Crystal, Symmetry, System, Method, Remark, Result
orthorhombic VCr, Imma, "(110) surface plane, thickness t = 9.4 Å", DFT (r2SCAN), -, density of states within about 0.2 eV of the Fermi level 0.973 states/eV per atom
Na6Ca3Ge3Se2Br16, P1, close pair, PBEsol+D3(BJ), doubtful: it includes the strain energy of another functional's geometry, interaction energy of the pair (negative for attraction) -0.859 eV
rhombohedral Th2S2SeH2, R-3m, "sheet, 3L", TASK, -, electron affinity 4.03 eV
monoclinic BiAt, C2/m, "Te at the Bi position (TeBi) (5-fold site), substitution level 1/12", r²SCAN+D3(BJ), -, lattice constant a 15.09 Å; lattice constant b 4.442 Å; lattice constant c 10.73 Å; mean distance from the doped site to its 5 nearest neighbours 3.200 Å; change in volume per atom -0.976 %
Zr4Zn2O, P-1, -, DFT (r2SCAN), -, lattice constant a 3.384 Å; lattice constant b 5.851 Å; lattice constant c 6.773 Å; density 6.918 g/cm³; mean distance to the nearest neighbour 2.340 Å; mean distance from Zn to its nearest neighbour 2.464 Å
monoclinic ScBiSb2Te6, Cm, "neutral Sb-site vacancy (VSb) (site 2 of 2), 30 atoms per supercell, pure elements as reference", PET-OMat-S+D3(BJ) (machine-learned potential), -, formation energy 1.43 eV
TeSe2, -, sheet, HSE12, -, ionization energy 6.14 eV
tetragonal Y5SnTe4, I4/m, "neutral interstitial H (H_{i}), 30-atom supercell", DFT (PBEsol), -, density of states within about 0.4 eV of the Fermi level 0.439 states/eV per atom